Crystal	Case	Theory	Remark	Result
amorphous Al2O3 surface with an OH density of 7.2 nm⁻²	reaction SiMe3(NEt2) → SiMe3* + NEt2* (SiMe3(NEt2) = (diethylamino)trimethylsilane), 1.11 nm² cell, gas at 10 Pa	transition-state theory on rev-vdW-DF2//r²SCAN+rVV10	this method missed its lab check on sticking probabilities; one patch of a glass that a learned potential made; the product can fall back, so it assumes a further step that takes 1 s; the slab has a lower form; with estimated vibrations	log10 of the net turnover frequency in s⁻¹ at 150 °C, neglecting competing reactions -12.6; log10 of the net turnover frequency in s⁻¹ at 250 °C, neglecting competing reactions -11.0; log10 of the net turnover frequency in s⁻¹ at 350 °C, neglecting competing reactions -11.5; log10 of the net turnover frequency in s⁻¹ at 450 °C, neglecting competing reactions -12.2
bare Cu(111)	reaction Ru(tmm)(CO)3 → Ru(tmm)(CO)2* + CO* (Ru(tmm)(CO)3 = tricarbonyl(trimethylenemethane)ruthenium) at a full inhibitor layer of ethanol (bound by EtOH → C2H5O* + ½ H2; 4.7 per nm²), less one molecule per cell,, 1.48 nm² cell, gas at 10 Pa	transition-state theory on optB88-vdW//r²SCAN+rVV10	not checked against measurements; from a constrained structure, not a true saddle; the inhibitors move aside, over an unknown barrier; the product can fall back, so it assumes a further step that takes 1 s; the top may be a constrained point on the way into the layer; with estimated vibrations	log10 of the net turnover frequency in s⁻¹ at 150 °C, neglecting competing reactions -10.5; log10 of the net turnover frequency in s⁻¹ at 250 °C, neglecting competing reactions -11.0; log10 of the net turnover frequency in s⁻¹ at 350 °C, neglecting competing reactions -11.3
amorphous Si3N4 with 4.3 NH2 and 4.3 NH per nm²	reaction N-H* + MoCl5 → N-MoCl4* + HCl at a full inhibitor layer of benzoic acid (bound by PhCOOH + NH2* → C7H5O2* + NH3; 4.3 per nm²), 1.16 nm² cell, gas at 10 Pa	transition-state theory on optB88-vdW//r²SCAN+rVV10	not checked against measurements; a higher saddle may lie on the way; an unconfirmed saddle; its edge-sharing tetrahedra may be unusually reactive; one patch of a glass that a learned potential made; the by-product is still bonded; the slab has a lower form; with estimated vibrations	log10 of the net turnover frequency in s⁻¹ at 250 °C, neglecting competing reactions -20.0; log10 of the net turnover frequency in s⁻¹ at 400 °C, neglecting competing reactions -16.0; log10 of the net turnover frequency in s⁻¹ at 550 °C, neglecting competing reactions -13.4
clean Ru(0001) surface	reaction [C5H7O2]* + Ru(tmm)(CO)3 → [C5H7O2]Ru(tmm)(CO)2* + CO (Ru(tmm)(CO)3 = tricarbonyl(trimethylenemethane)ruthenium) at a full inhibitor layer of acetylacetone (enol) (bound by Hacac → C5H7O2* + ½ H2; 2.5 per nm²), less one molecule per cell,, 1.57 nm² cell, gas at 10 Pa	transition-state theory on r²SCAN+rVV10	not checked against measurements; from a constrained structure, not a true saddle; other bonds change too; the top may be a constrained point on the way into the layer; with estimated vibrations	log10 of the net turnover frequency in s⁻¹ at 150 °C, neglecting competing reactions -1.4; log10 of the net turnover frequency in s⁻¹ at 250 °C, neglecting competing reactions -1.3; log10 of the net turnover frequency in s⁻¹ at 350 °C, neglecting competing reactions -1.2
clean Mo(110) surface	reaction [C6H17N2Si]* + Hf(NMe2)4 → NMe2* + [C6H17N2Si]Hf(NMe2)3* (Hf(NMe2)4 = tetrakis(dimethylamido)hafnium) at a full inhibitor layer of bis(dimethylamino)dimethylsilane (bound by SiMe2(NMe2)2 → SiC6H17N2* + ½ H2; 2.0 per nm²), 1.54 nm² cell, gas at 10 Pa	transition-state theory on rev-vdW-DF2//r²SCAN+rVV10	not checked against measurements; from a constrained structure, not a true saddle; the final products' energy is unknown; with estimated vibrations	log10 of the net turnover frequency in s⁻¹ at 150 °C, neglecting competing reactions -38.4; log10 of the net turnover frequency in s⁻¹ at 250 °C, neglecting competing reactions -32.3; log10 of the net turnover frequency in s⁻¹ at 350 °C, neglecting competing reactions -28.1
amorphous SiO2 surface with an OH density of 4.1 nm⁻²	reaction O-H* + Hf(NMe2)4 → O-Hf(NMe2)3* + HNMe2 (Hf(NMe2)4 = tetrakis(dimethylamido)hafnium) at a full inhibitor layer of 2,2,6,6-tetramethyl-3,5-heptanedione (enol) (bound by Hthd + OH* → C11H19O2* + H2O; 1.4 per nm²), less one molecule per cell,, 1.45 nm² cell, gas at 10 Pa	transition-state theory on HSE06-D3(BJ)//r²SCAN+rVV10	not checked against measurements; from a constrained structure, not a true saddle; one patch of a glass that a learned potential made; other bonds change too; the slab has a lower form; with estimated vibrations	log10 of the net turnover frequency in s⁻¹ at 150 °C, neglecting competing reactions 4.1; log10 of the net turnover frequency in s⁻¹ at 250 °C, neglecting competing reactions 3.2; log10 of the net turnover frequency in s⁻¹ at 350 °C, neglecting competing reactions 1.9
amorphous HfO2 surface with an OH density of 6.7 nm⁻²	reaction O-[C4H12NSi]* + Hf(OtBu)4 → O-Hf(OtBu)3* + [C4H12NSi]OtBu (Hf(OtBu)4 = tetrakis(tert-butoxo)hafnium) at a full inhibitor layer of bis(dimethylamino)dimethylsilane (bound by SiMe2(NMe2)2 + H* → SiC4H12N* + C2H7N; 1.7 per nm²), less one molecule per cell,, 1.19 nm² cell, gas at 10 Pa	transition-state theory on ωB97M-V//r²SCAN+rVV10	not checked against measurements; crowded by its periodic images; from a constrained structure, not a true saddle; one patch of a glass that a learned potential made; with estimated vibrations	log10 of the net turnover frequency in s⁻¹ at 150 °C, neglecting competing reactions -5.7; log10 of the net turnover frequency in s⁻¹ at 250 °C, neglecting competing reactions -5.0; log10 of the net turnover frequency in s⁻¹ at 350 °C, neglecting competing reactions -5.4
amorphous TiO2 surface with an OH density of 4.1 nm⁻²	reaction O-H* + Ru(tmm)(CO)3 → O-Ru(CO)3(tmm·H)* (Ru(tmm)(CO)3 = tricarbonyl(trimethylenemethane)ruthenium) at a full inhibitor layer of trimethoxy(propyl)silane (bound by Si(nPr)(OMe)3 + H* → SiC5H13O2* + CH4O; 2.0 per nm²), 1.46 nm² cell, gas at 10 Pa	transition-state theory on r²SCAN+rVV10	not checked against measurements; one patch of a glass that a learned potential made; the product can fall back, so it assumes a further step that takes 1 s; with estimated vibrations	log10 of the net turnover frequency in s⁻¹ at 150 °C, neglecting competing reactions -19.0; log10 of the net turnover frequency in s⁻¹ at 250 °C, neglecting competing reactions -15.6; log10 of the net turnover frequency in s⁻¹ at 350 °C, neglecting competing reactions -14.7
amorphous WO3 with 4.1 OH per nm² (a model of tungsten's native oxide)	reaction RuCp2 → C10H9Ru* + H* (by C-H scission; RuCp2 = bis(cyclopentadienyl)ruthenium), 1.46 nm² cell, gas at 10 Pa	transition-state theory on HSE06-D3(BJ)//r²SCAN+rVV10	r2SCAN+rVV10 missed its lab check on sticking probabilities; one patch of a glass that a learned potential made; the product can fall back, so it assumes a further step that takes 1 s; with estimated vibrations	log10 of the net turnover frequency in s⁻¹ at 150 °C, neglecting competing reactions -14.7; log10 of the net turnover frequency in s⁻¹ at 250 °C, neglecting competing reactions -14.4; log10 of the net turnover frequency in s⁻¹ at 350 °C, neglecting competing reactions -14.1; log10 of the net turnover frequency in s⁻¹ at 450 °C, neglecting competing reactions -13.9
(110) face of silicon in which every outermost atom carries one hydrogen atom	reaction B2H6 → B2H5* + H* (opening one of the surface's Si-Si bonds), 1.25 nm² cell, gas at 10 Pa	transition-state theory on HSE06-D3(BJ)//r²SCAN+rVV10	r2SCAN+rVV10 missed its lab check on sticking probabilities; with estimated vibrations	log10 of the net turnover frequency in s⁻¹ at 150 °C, neglecting competing reactions -27.9; log10 of the net turnover frequency in s⁻¹ at 250 °C, neglecting competing reactions -22.2; log10 of the net turnover frequency in s⁻¹ at 350 °C, neglecting competing reactions -18.4; log10 of the net turnover frequency in s⁻¹ at 450 °C, neglecting competing reactions -15.7
clean (100) surface of TiN	reaction Ru(tmm)(CO)3 → Ru(tmm)(CO)2* + CO* (Ru(tmm)(CO)3 = tricarbonyl(trimethylenemethane)ruthenium) at a full inhibitor layer of acetic acid (bound by AcOH → C2H3O2* + ½ H2; 5.6 per nm²), 1.78 nm² cell, gas at 10 Pa	transition-state theory on r²SCAN+rVV10	not checked against measurements; from a constrained structure, not a true saddle; its electronic state is in doubt; the final products' energy is unknown; with estimated vibrations	log10 of the net turnover frequency in s⁻¹ at 150 °C, neglecting competing reactions -36.2; log10 of the net turnover frequency in s⁻¹ at 250 °C, neglecting competing reactions -29.7; log10 of the net turnover frequency in s⁻¹ at 350 °C, neglecting competing reactions -25.3
bare W(110)	reaction [S]* + Hf(OiPr)4 → OiPr* + [S]Hf(OiPr)3* (Hf(OiPr)4 = tetraisopropoxohafnium) at a full inhibitor layer of butanethiol (bound by BuSH → C4H9* + S* + ½ H2; 2.7 per nm²), 1.48 nm² cell, gas at 10 Pa	transition-state theory on r²SCAN+rVV10	not checked against measurements; an unconfirmed saddle; the product can fall back, so it assumes a further step that takes 1 s; with estimated vibrations	log10 of the net turnover frequency in s⁻¹ at 150 °C, neglecting competing reactions -19.2; log10 of the net turnover frequency in s⁻¹ at 250 °C, neglecting competing reactions -19.2; log10 of the net turnover frequency in s⁻¹ at 350 °C, neglecting competing reactions -19.1
amorphous Ta2O5 surface with an OH density of 4.7 nm⁻²	reaction Ru(tmm)(CO)3 → Ru(tmm)(CO)2* + CO (Ru(tmm)(CO)3 = tricarbonyl(trimethylenemethane)ruthenium) at a full inhibitor layer of butanethiol (bound by BuSH + OH* → C4H9S* + H2O; 3.1 per nm²), 1.27 nm² cell, gas at 10 Pa	transition-state theory on r²SCAN+rVV10	not checked against measurements; from a constrained structure, not a true saddle; one patch of a glass that a learned potential made; the slab has a lower form; with estimated vibrations	log10 of the net turnover frequency in s⁻¹ at 150 °C, neglecting competing reactions -14.3; log10 of the net turnover frequency in s⁻¹ at 250 °C, neglecting competing reactions -11.8; log10 of the net turnover frequency in s⁻¹ at 350 °C, neglecting competing reactions -10.0
Ge(100)-p(2×2) (bare surface, buckled dimers)	reaction SiH3Cl → SiH3* + Cl*, 1.28 nm² cell, gas at 10 Pa	transition-state theory on r²SCAN+rVV10	this method missed its lab check on sticking probabilities; a by-product's leaving isn't counted; a lower path may exist; the product can fall back, so it assumes a further step that takes 1 s	log10 of the net turnover frequency in s⁻¹ at 150 °C, neglecting competing reactions 1.8; log10 of the net turnover frequency in s⁻¹ at 250 °C, neglecting competing reactions 1.2; log10 of the net turnover frequency in s⁻¹ at 350 °C, neglecting competing reactions -0.6; log10 of the net turnover frequency in s⁻¹ at 450 °C, neglecting competing reactions -2.0
amorphous Si2N2O surface terminated with 1.7 NH2, 3.4 OH and 3.4 NH groups per nm²	reaction OH* + aniline → NHPh* + H2O, 1.18 nm² cell, gas at 10 Pa	transition-state theory on optB88-vdW//r²SCAN+rVV10	r2SCAN+rVV10 missed its lab check on sticking probabilities; its edge-sharing tetrahedra may be unusually reactive; one patch of a glass that a learned potential made; the slab has a lower form; with estimated vibrations	log10 of the net turnover frequency in s⁻¹ at 150 °C, neglecting competing reactions -10.4; log10 of the net turnover frequency in s⁻¹ at 250 °C, neglecting competing reactions -8.6; log10 of the net turnover frequency in s⁻¹ at 350 °C, neglecting competing reactions -7.3; log10 of the net turnover frequency in s⁻¹ at 450 °C, neglecting competing reactions -6.4